Simulation summary

compound	symmetry	system	measured	functional	remark	surface energy [J/m2]
Sc5GeTe4 (100)	I4/m	film thickness 9.1 Å	-	r²SCAN+D3(BJ)-ATM+SOC	doubtful: it includes the strain energy of another functional's geometry	0.98
Ga3BN2P2	P3m1	(11-20) surface, 5.0 Å film	-	WC	doubtful: it includes the strain energy of another functional's geometry	0.87
Nb8Ge	Fmmm	(010) surface, 9.7 Å film	-	PET-OMat-S (machine-learned potential)	-	2.46
Sr3PbTe4 (110)	P4/mmm	film thickness 6.6 Å	-	DFT-PBEsol	-	0.28
Zr4AlC2Sb (11-20)	P-6m2	film thickness 8.3 Å	-	DFT (LDA)	doubtful: it includes the strain energy of another functional's geometry	2.04
Ta3WMo (010)	C2/m	film thickness 4.5 Å	-	DFT (r2SCAN)	-	2.93
In2S (10-10)	P31m	film thickness 5.7 Å	-	DFT (LDA)	doubtful: it includes the strain energy of another functional's geometry	0.42
RbHgBr3 (110)	C2/m	film thickness 8.3 Å	-	MS0	doubtful: it includes the strain energy of another functional's geometry	0.09
Pd2Au6Al (100)	C2/m	film thickness 7.0 Å	-	hybrid DFT (HSE06)	doubtful: it includes the strain energy of another functional's geometry	0.89
MgCd2Se2Te	P3m1	(11-20) surface, 4.4 Å film	-	rMS-RPBEl	doubtful: it includes the strain energy of another functional's geometry	0.17
OsRuP4 (110)	P2/m	film thickness 12.6 Å	-	DFT-PBEsol	-	1.81
Mg4In3 (001)	Immm	film thickness 11.1 Å	-	MACE-MPA-0 (machine-learned potential)	-	0.62
ReCr2O6 (100)	P42/mnm	film thickness 9.0 Å	-	vdW-DF-C09	doubtful: it includes the strain energy of another functional's geometry	1.87
ordered Zr1.5Ti0.5MoN3 (110)	C2/m	film thickness 8.9 Å	-	hybrid DFT (HSE06)	doubtful: it includes the strain energy of another functional's geometry	1.37
CaGa4	C2/m	(010) surface, 9.1 Å film	-	DFT-PBEsol	-	0.99
Rb2HOCl (100)	P21/m	film thickness 12.5 Å	-	SevenNet-0+D3(BJ) (machine-learned potential)	-	0.27
ordered Mg0.5Cd0.25Zn0.25O (100)	I-42m	film thickness 11.8 Å	-	MACE-MPA-0 (machine-learned potential)	-	2.06
MgO (11-20)	P63mc	film thickness 8.1 Å	MgO (phase not stated): surface energy 1.2 J/m² (single crystal, effective cleavage initiation energy, approximate mean, precracked and tested at 77 K, double-cantilever beam cleavage)	BLYP	-	1.21
Nb2V3Mo2 (0001)	R-3m	film thickness 18.7 Å	-	DFT (r2SCAN)	-	2.96
Heusler TiPd2In (110)	-	film thickness 11.2 Å	-	optB88-vdW	doubtful: it includes the strain energy of another functional's geometry	1.41
ScHf4Rh5 (101)	P4/mmm	film thickness 12.6 Å	-	DFT (r2SCAN)	-	2.23
AlTiTaO6 (100)	P42nm	film thickness 9.2 Å	-	DFT (r2SCAN)	-	1.24
Hf3Si2 (101)	P4/mbm	film thickness 4.8 Å	-	hybrid DFT (HSE06)	doubtful: it includes the strain energy of another functional's geometry	2.49
RuAs3 (001)	P-1	film thickness 11.6 Å	-	DFT-PBEsol	-	1.32